Calculated properties

r2SCAN ΔSCF run on amorphous indium gallium zinc oxide with an atomic ratio of In:Ga:Zn = 3:1:1, Ga atom (neighbours O at 1.83, 1.85, 1.88 and 1.93 Å; nearest metal In at 2.96 Å), defect-free, quenched sample 1 (remark: not checked against measurements; a learned potential made the glass) finished: core-electron binding energy shift ΔCEBE of Ga 2p from the Ga mean in the defect-free film = -0.10 eV
B2GP-PLYP-D3(BJ)//ωB97X-D3(BJ) run on the gas-phase dissociative ionization e⁻ + TaMe → Ta⁺ + CH3 + 2 e⁻ (remark: not checked against measurements; an atom's spin-orbit lowering may be too small) finished: 0 K thermochemical threshold energy = 10.09 eV